Computed values

We ran r2SCAN+rVV10 on the reaction O-H* + HfCp(OMe)3 → O-Hf(C5H5)(OMe)2* + MeOH (HfCp(OMe)3 = (cyclopentadienyl)trimethoxohafnium) on amorphous SiO2 with 4.1 OH per nm² (1.45 nm² cell) (remark: this method missed its lab check on barriers; one patch of a glass that a learned potential made; the slab has a lower form) and found that its barrier height measured from the adsorbed state is 0.31 eV and its energy of the transition state with respect to the separated reactants is -1.14 eV.

When the reaction Cl* + H* → HCl(g) (recombinative desorption; both atoms leave one Si atom) with both atoms from the first of two neighbouring top atoms that aren't dimerised (SiH-Cl and GeH-H) on otherwise H-covered Si(001)-2×1 (2.36 nm² cell) is calculated with ωB97M-V//r2SCAN+rVV10 (remark: r2SCAN+rVV10 missed its lab check on barriers), the activation energy is 2.96 eV and the reverse activation barrier measured from the adsorbed final state is 0.64 eV.